DFT results

K$_2$Ba$_5$Mg$_4$Mn$_8$As$_{12}$ in P$\bar{3}$m1, #164 | r2SCAN+rVV10 | net magnetization: 0.0 μ_B/atom
La2Y5Hf6N15 in Cm | TASK | calculated offset of the lowest direct gap above the band gap from the TASK meta-GGA: 0.32 eV
Ag4Zn4Sn3O12 in P3m1 | HSE06 hybrid DFT | calculated E$_g$^SOC: 1.76 eV | density: 6.50 g/cm³ | energy above the convex hull of competing phases: 58 meV atom⁻¹
ZnV$_2$O$_4$ in I4$_1$/a, #88 | r2SCAN+U | net magnetization: 0.0 μ_B/atom
MnCo$_3$ in Fm$\bar{3}$m, #225 | r2SCAN meta-GGA | average volume per atom: 12 A^3/atom
Li7CuGa8S16 in P-4 | r2SCAN+rVV10 | formation energy: -1.1 eV atom⁻¹
IrSi$_3$As$_3$ in Cm, #8 | HSE06 hybrid DFT | formation energy: -0.4 eV atom⁻¹
Ba$_3$MoO$_6$ in P2$_1$/c, #14 | HSE06 hybrid DFT | calculated band gap: 3.5 eV